Computed values

| Compound | Functional | Remark | log10(k<sub>f</sub>/s⁻¹) at 200 °C | log10(k<sub>f</sub>/s⁻¹) at 300 °C | log10(k<sub>f</sub>/s⁻¹) at 400 °C | log10 of the site-normalized backward rate constant in s⁻¹ at unit coverages, 300 °C |
|---|---|---|---|---|---|---|
| SiHF* → SiH* + F* on Mo(111) | harmonic transition-state theory on optB88-vdW//rev-vdW-DF2 | the same calculation in rev-vdW-DF2 missed its lab check on barriers | 10.9 | 11.3 | 11.5 | 7.5 |
| decomposition step of surface-bound cyclic C(CC)CHCHC(CH<sub>2</sub>)CHCH to cyclic C(CC)CHCHC(CH)CHCH plus adsorbed H on Ru(0001) | harmonic transition-state theory on optB88-vdW//rev-vdW-DF2 | the same calculation in rev-vdW-DF2 missed its lab check on barriers | 6.5 | 7.6 | 8.4 | 7.7 |